Simulation summary

Within LDA on r2SCAN+rVV10 geometries, an m-ZrO2 (-111) slab in vacuum (P21/c, 6 cation layers) (with 2 H2O taken up on each face, doped with 1 Ge for Zr per 44 Å² cell, dopants in the second cation layer) (remark: not checked against measurements) is found to have an E_sol (from rutile GeO2, releasing m-ZrO2) of 0.951 eV per Ge.
Within r2SCAN+rVV10, an m-Hf0.5Zr0.5O2 (001) slab in vacuum (P21/c, 6 cation layers) (Hf and Zr in alternate planes, 2×1 cell, bare, doped with 1 Ge for Hf per 53 Å² cell, dopants in the middle layers) (remark: not checked against measurements) is found to have an E_sol (from rutile GeO2, releasing m-HfO2) of 0.641 eV per Ge.